{"formula": "monolayer WSSe (Se side down) on Ru(10-10)", "xc": "r²SCAN+rVV10 with HSE06 band edges", "remark": "this method failed a lab check: a barrier's change between two contacts, against spectra", "n-type Schottky barrier [eV]": 0.996, "p-type Schottky barrier [eV]": 0.934}
{"formula": "La₃Co–HfO₂ interface", "xc": "r2SCAN", "remark": "a learned potential made the glass", "electrode work function (WF) after interface cleavage [eV]": 2.674}
{"formula": "interface between Au(111) and ZnTiO₃(101̄4) (ilmenite structure)", "xc": "r²SCAN+rVV10 with HSE06 band edges", "n-type Schottky barrier [eV]": 1.73}
{"formula": "Nb₃Te(110)/MgO(100) contact", "xc": "r²SCAN+rVV10 with HSE06 band edges", "remark": "this method failed a lab check: a barrier's change between two metals on one substrate", "n-type Schottky barrier [eV]": 2.50, "p-type Schottky barrier [eV]": 4.20}
{"formula": "Ho₂O₂Se(011̄1)/MgTe₂O₅(010) interface", "xc": "r²SCAN+rVV10 with HSE06 band edges", "remark": "4f levels left out", "valence band lineup (Ho₂O₂Se measured from MgTe₂O₅) [eV]": 1.21, "conduction band lineup (Ho₂O₂Se measured from MgTe₂O₅) [eV]": 0.90}
{"formula": "monolayer TiS3 on CuZn(110)", "xc": "r²SCAN+rVV10", "unrelaxed interfacial cleavage energy [J/m^2]": 0.659, "monolayer–substrate separation [Å]": 2.889, "contact work function [eV]": 4.720, "VL shift on addition of the two-dimensional layer [eV]": 0.211}
{"formula": "InₓGa₁₋ₓAs (x = 0.5625)/Al₀.₉₃₇₅Ga₀.₀₆₂₅As₀.₅₆₂₅Sb₀.₄₃₇₅, pseudomorphic on InP(001)", "xc": "HSE06 + SOC", "conduction band lineup (Al₀.₉₃₇₅Ga₀.₀₆₂₅As₀.₅₆₂₅Sb₀.₄₃₇₅ measured from In₀.₅₆₂₅Ga₀.₄₃₇₅As) [eV]": 0.874, "valence band lineup (In₀.₅₆₂₅Ga₀.₄₃₇₅As measured from Al₀.₉₃₇₅Ga₀.₀₆₂₅As₀.₅₆₂₅Sb₀.₄₃₇₅) [eV]": 0.073, "calculated band gap E_g of In₀.₅₆₂₅Ga₀.₄₃₇₅As [eV]": 0.601, "calculated band gap E_g of Al₀.₉₃₇₅Ga₀.₀₆₂₅As₀.₅₆₂₅Sb₀.₄₃₇₅ [eV]": 1.548}
{"formula": "PbBr₂(100)/Ca₂Si(100) interface", "xc": "r²SCAN+rVV10 with HSE06 band edges", "valence band lineup (PbBr₂ measured from Ca₂Si) [eV]": -2.96}
{"formula": "Lu₂Si₂O₇(110) covered by Cu(111)", "xc": "r²SCAN+rVV10", "remark": "this method failed a lab check: work of separation", "work of interfacial separation [J/m^2]": 0.91}
{"formula": "AlN/Al0.125Ga0.875N on Al0.0625Ga0.9375N(0001)", "xc": "HSE06 + SOC", "remark": "this method failed a lab check: barrier for holes", "valence band lineup (AlN measured from Al₀.₁₂₅Ga₀.₈₇₅N) [eV]": -0.419}
{"formula": "6H-SiC(0001) covered by Hf", "xc": "r²SCAN with HSE06 band edges", "remark": "this method failed its lab check", "n-type Schottky barrier [eV]": 0.75, "p-type Schottky barrier [eV]": 2.16, "experimental value": "Hf on SiC (6H): Schottky barrier for electrons = 0.97 eV"}
{"formula": "BaTe₂(101)/PbZrO₃(011) interface", "xc": "r²SCAN+rVV10 with HSE06 band edges", "valence band lineup (BaTe₂ measured from PbZrO₃) [eV]": 1.47, "conduction band lineup (BaTe₂ measured from PbZrO₃) [eV]": -0.98}
{"formula": "Ta₅N₆(101̄0)/WO₃(001) contact", "xc": "r²SCAN+rVV10 with HSE06 band edges", "remark": "this method failed a lab check: a barrier's change between two metals on one substrate", "n-type Schottky barrier [eV]": -0.89, "p-type Schottky barrier [eV]": 2.55}
{"formula": "MnF₂(100) covered by SrHfO₃(001)", "xc": "r²SCAN+rVV10", "work of interfacial separation [J/m^2]": 1.87, "closest atomic contact across the interface [Å]": 1.96, "interface dipole barrier [eV]": -1.43}
{"formula": "NiAl(110) contact to 1L PtS₂", "xc": "r²SCAN+rVV10 with HSE06 band edges", "remark": "the sheet didn't stay whole; this method failed a lab check: a barrier's change between two contacts, against spectra", "n-type Schottky barrier [eV]": 1.265, "p-type Schottky barrier [eV]": 1.385}
{"formula": "Y₀.₉B₀.₁O₁.₂₉N₀.₁₄/4H-SiC gate stack", "xc": "r²SCAN with hybrid band edges", "remark": "a learned potential made the glass; this method failed a lab check: barrier for electrons", "electron barrier height [eV]": 0.101}
{"formula": "PtCoO₂(011̄2) covered by Ta₂C(011̄1)", "xc": "r²SCAN+rVV10", "work of interfacial separation [J/m^2]": 3.18, "closest atomic contact across the interface [Å]": 2.00, "contact potential difference [eV]": -0.44}
{"formula": "hexagonal GaN(101̄0) covered by TaB₂(0001)", "xc": "r²SCAN+rVV10", "closest atomic contact across the interface [Å]": 2.07, "interface dipole barrier [eV]": 0.55}
{"formula": "P4/mmm BaNb7O9(001) on P63/mmc Zn(0001)", "xc": "r²SCAN+rVV10", "work of interfacial separation [J/m^2]": 0.94, "closest atomic contact across the interface [Å]": 2.39, "contact potential difference [eV]": -1.18}
{"formula": "LaIr5 on 6H-SiC(0001)", "xc": "r2SCAN", "interface energy [J/m^2]": -0.40}
{"formula": "InₓGa₁₋ₓAs (x = 0.5)/HgₓCd₁₋ₓS (x = 0.5), pseudomorphic on In₀.₅Ga₀.₅As(110)", "xc": "HSE06 + SOC", "valence band lineup (In₀.₅Ga₀.₅As measured from Hg₀.₅Cd₀.₅S) [eV]": 0.859, "calculated band gap E_g of In₀.₅Ga₀.₅As [eV]": 0.680, "calculated band gap E_g of Hg₀.₅Cd₀.₅S [eV]": 1.157}
{"formula": "CaSnO₃/KNbₓSb₁₋ₓO₃ (x = 0.5), pseudomorphic on KSbO₃(001)", "xc": "a dielectric-dependent hybrid + SOC", "remark": "this method failed a lab check: barrier for electrons", "conduction band lineup (KNb₀.₅Sb₀.₅O₃ measured from CaSnO₃) [eV]": -0.022}
{"formula": "α-W(111)/Sn₂S₃(001) contact", "xc": "r²SCAN+rVV10 with HSE06 band edges", "remark": "this method failed a lab check: a barrier's change between two metals on one substrate", "n-type Schottky barrier [eV]": 0.75, "p-type Schottky barrier [eV]": 0.47}
{"formula": "CsPbF₃(110) covered by AlP(110)", "xc": "r²SCAN+rVV10", "work of interfacial separation [J/m^2]": 1.06, "closest atomic contact across the interface [Å]": 1.74, "interface dipole barrier [eV]": 2.19}